DFT results

| Formula | Symmetry | System | Method | Remark | Result |
|---|---|---|---|---|---|
| gas-phase oxidative addition WCp2 + SiH2Cl2 → W(SiH2Cl)Cp2Cl | - | - | transition-state theory with Eckart tunneling on PBE0-D3(BJ)//ωB97X-D3(BJ) | the same calculation in ωB97M-V missed its lab check on rates; needs a change of spin, so may be far slower; overstated, as the saddle lies below the reactants; may be far slower at low pressure; strong spin-orbit coupling is left out | log10 k (k in cm³ molecule⁻¹ s⁻¹, 100 °C, triplet path, high-pressure limit) -14.9; log10 k (k in cm³ molecule⁻¹ s⁻¹, 200 °C, triplet path, high-pressure limit) -14.9; log10 k (k in cm³ molecule⁻¹ s⁻¹, 300 °C, triplet path, high-pressure limit) -14.8; log10 k (k in cm³ molecule⁻¹ s⁻¹, 400 °C, triplet path, high-pressure limit) -14.8 |
| (0001) face of beta-Si3N4 bearing 6.0 NH2 and 6.0 NH species per square nanometre | - | Si atom (in C4H12N2Si; bonded to 2 N, and to N of the surface) of the adsorbed product of the step N-SiH(NMe2)2* + H → N-Si(NMe2)2* + H2 (earlier: SiH(NMe2)3 binds at N-H and loses NMe2 as HNMe2), 0.67 nm⁻² coverage | r2SCAN ΔSCF on r2SCAN+rVV10 geometries | its lab check passed, but had no case like this; the product may have lower forms | Si 2p3/2 core-level binding energy (CLBE, from the surface's pre-adsorption vacuum level, aligned to one measured peak) 104.73 eV; Si 2p3/2 chemical shift referenced to the substrate's own Si 2p3/2 line 0.06 eV; initial-state component of the Si 2p3/2 binding energy shift with respect to the substrate line 0.08 eV; final-state relaxation term in BE(Si 2p3/2) − BE(substrate Si 2p3/2) -0.02 eV |
| RP Ba5Ti4O13 | - | stress-free, space group Fmm2, the ideal Ruddlesden-Popper cell's axes a ≤ b, single domain at 0 K and fixed strain | DFT (PBEsol) | the same calculation in r2SCAN+rVV10 missed its lab check; functionals disagree over twofold along one direction; the cell is polar, so this may be a frozen ferroelectric's response | total (electronic + ionic) dielectric constant along a 53.8; static relative permittivity along the b axis 53.8; static permittivity ε_c 51.0 |
| polar orthorhombic HfO2 | Pca2_1 | pair made of Zr at the Hf position and Y at the Hf position (ZrHf–YHf), charge +1, spin 1, about C1 symmetry, nucleus: Zr with 7 O at 2.03 to 2.26 Å, part of the defect, 4.37 Å from the atom with the most spin | r2SCAN on HSE06 geometries | the electron may be partly the host's own; the isotropic part lacks core polarization; in a test radical the isotropic part was over 25% off the all-electron value | b(⁹¹Zr) (axial hf coupling, A∥ = a + 2b) 0.09 MHz |